Calculated properties

hexagonal Mo2WZrS8 in P-6m2
functional: r²SCAN+rVV10
DOS within ~0.4 eV of E_F: 0.137 states/eV per atom

monoclinic Sn2Si5C6Ge in Cm, Ga atom occupying a Si lattice site (site 2 of 5), 20% Ga doping
functional: DFT (LDA)
DOS within ~0.4 eV of E_F: 0.160 states/eV per atom

rhombohedral Co12Nb2TaTi in R3m, neutral antisite Ti on the Co sublattice (next to 8 Co, 3 Nb and 1 Ti), 48-atom host supercell
functional: DFT-PBEsol
DOS within ~0.4 eV of E_F: 1.109 states/eV per atom

Ca3Mg2Au3 in P63/mcm, neutral Au vacancy, 32-atom cell
functional: DFT-r2SCAN
DOS within ~0.4 eV of E_F: 0.529 states/eV per atom

monoclinic MnTiS4 in P2/m
functional: DFT-r2SCAN
DOS within ~0.4 eV of E_F: 0.168 states/eV per atom
spin polarisation in the vicinity of the Fermi level: 35.14 %
max. atomic spin moment m_s: 3.051 μB

Ga3AlNP3 in R3m
functional: DFT-PBEsol
DOS within ~0.4 eV of E_F: 0.088 states/eV per atom

trigonal NbTi3Cr2N6 in P3m1, Bi atom occupying a Nb lattice site, sublattice concentration 1/4
functional: r²SCAN+rVV10
DOS within ~0.4 eV of E_F: 0.320 states/eV per atom
spin polarisation in the vicinity of the Fermi level: -13.82 %
total spin moment m_s of the cell: 18.09 μB
max. atomic spin moment m_s: 2.502 μB

tetragonal FeHf4P in P4/mcc, C atom occupying a P lattice site, sublattice concentration 1/4
functional: DFT-PBEsol
DOS within ~0.4 eV of E_F: 0.940 states/eV per atom